bare (100)-oriented copper surface, N atom (in NH2; bonded to 2 H, and to 2 Cu of the surface) of the adsorbed product of the step NH3 → NH2* + H* (NH3 dissociates at a bond to H), coverage 0.99 × 10¹⁴ cm⁻² | r2SCAN ΔSCF on r2SCAN+rVV10 geometries (remark: not checked against measurements; the product may have lower forms) | EB(N 1s) + Φ(adsorbate-free surface) − EB(N 1s of N bonded to 3 H in gas-phase NH3): -3.38 eV | initial-state N 1s binding energy shift (vs. N bound to 3 H in gaseous NH3, work function of the adsorbate-free surface added): 0.99 eV | final-state (FS) term of the N 1s CLS (ref. N bound to 3 H in NH3 gas, adsorbate-free surface WF added): -4.37 eV
hydroxylated α-cristobalite SiO2(101) (single silanols, 4.9 OH/nm²), band of the O-H stretch of weakly hydrogen-bonded OH bonded to Si (the higher in wavenumber of 2 such; 2 modes per cell) at the reacting site before the step O-H* + Hf(NEtMe)4 → O-Hf(NEtMe)3* + HNEtMe, 1.6 nm² per periodic cell | rev-vdW-DF2 (remark: such values missed their lab check in r2SCAN+rVV10) | harmonic freq. (intensity-weighted avg.): 3622 cm⁻¹
amorphous mixed oxide of indium, gallium and zinc in the atomic proportions 3:2:1, O atom (neighbours In at 2.03 Å (which has 7 O), In at 2.07 Å (6 O), In at 2.07 Å (6 O)), pristine structure from quench run 4, 1 eV line broadening, absolute energy scale set by the measured peak of ZnO | r2SCAN with half a core hole (remark: not checked against measurements; a learned potential made the glass) | cross section at the 1st of 3 maxima in the O K-edge NEXAFS spectrum: 1.07 Mb | O K-edge absorption cross section at the 2nd of 3 peaks: 1.10 Mb | absolute height of the 3rd of 3 oxygen K-edge absorption peaks: 0.45 Mb
rock salt Al0.75Sc0.25N with As on 2.08% of the anion sites, zero external stress, random alloy modelled by one Al36Sc12N47As SQS | HSE06 on r2SCAN+rVV10 geometries (remark: the same calculation in r2SCAN+rVV10 missed its lab check) | E − Ewz: 230.3 meV per formula unit
reaction MoOCl3(g) + SiH2Cl2(g) → MoO(SiHCl2)Cl2(g) + HCl(g) | r2SCAN-D4//ωB97X-D3(BJ) (remark: not checked against measurements) | H(TS) − H(separated reactants) at 298 K on the doublet (S = 1/2) surface: 98.9 kJ mol⁻¹
Co (P6_3/mmc), unsupported (0001) film with a thickness of 1.19 nm, made, slab of 6 atomic layers, ordered Cl adlayer (9.6 atoms/nm²) on the top surface, 300 K, transport along [11-20] | GGA-PBEsol (remark: not checked against measurements; the adsorbed atoms are so close that they probably repel and overlap) | G_ball/W: 14.8 G₀/nm | ballistic electrical conductance divided by cross-section area: 0.963 ×10¹⁵ S/m² | Sharvin conductance per unit area relative to the bulk value: 0.863 | ratio of electrical conductivity to that of the bulk for a common constant relaxation time: 0.757 | percentage of ballistic conductance carried by majority-spin electrons: 43 %
rutile GeO2 (P4_2/mnm), Ru substitutional on Ge (Ru_Ge), charge +1, spin 3/2, about D2h symmetry, nucleus: O with 3 Ge at 1.88 to 1.91 Å, 3.45 Å from the atom with the most spin, mean of 4 alike | r2SCAN on HSE06 geometries | nuclear quadrupole coupling constant of ¹⁷O: 8.00 MHz | atomic spin population (Voronoi partitioning): 0.015 electrons
Mo (Im-3m), randomly distributed Ti_Mo substitutional defects, 25.0 defects per 100 lattice sites, static lattice, directionally averaged | r2SCAN + Kubo-Greenwood on PBEsol geometries | ρ0: 22.2 μΩ cm | specific residual resistivity of the defects ρ0/c: 0.89 μΩ cm per % of sites
aqueous-phase scission of the indium–phosphorus bond in In(OH)2(H2O)-PH2 (a molecular model for InP) by HF, 4 added explicit waters, c(etchant) = 1 mol/L, via initial addition of the new group to the metal | ωB97M-V/C-PCM//B3LYP-D4 (remark: this method missed its lab check; the metal has fewer neighbors than in many solids, so may react far more easily than its film; the metal may hold too few waters; ωB97M-V's barriers on metals are below measured ones) | maximum Gibbs energy rise from the reactants or any on- or off-path minimum to a later transition state at 25 °C: 94.8 kJ mol⁻¹ | per-bond log10 TST rate (rate in s⁻¹) for 1 M etchant at T = 25 °C: -3.8
W(110) with an adatom, reaction W(CO)4* → W(CO)4(g) at the added W atom (originally bonded to 4 W), 1.77 nm² cell | RPBE//r2SCAN+rVV10 (remark: not checked against measurements; a state may be metastable) | energy to desorb the etch product: 4.54 eV
wurtzite AlN (P63mc), Li on Al's site next to Si on Al's site, in its lowest form at each charge | HSE06 (remark: the spin is unsure; not checked against measurements) | thermodynamic transition level ε(+1/0) relative to the valence band maximum at a hydrostatic volumetric strain of -1.5%: 0.618 eV | thermodynamic transition level ε(+1/0) relative to the valence band maximum at a hydrostatic volumetric strain of +1.5%: 0.672 eV | (+1/0) charge transition level above the VBM at -2% biaxial strain in the (001) plane: 0.827 eV | (+1/0) charge transition level above the VBM at +2% biaxial strain in the (001) plane: 0.484 eV | ε(+1/0) − E_VBM for the lowest-energy orientation under [100] uniaxial stress at -1% strain: 0.701 eV | ε(+1/0) − E_VBM for the lowest-energy orientation under [100] uniaxial stress at +1% strain: 0.615 eV
diamond cubic Si (Fd-3m), Pt on Si's site next to S on Si's site, net spin 0 μB at charge +2 and 1 μB at charge +1 | r²SCAN (remark: this method missed its lab check) | E(+2/+1) - E_VBM: 0.12 eV | E_CBM - E(+2/+1): 0.66 eV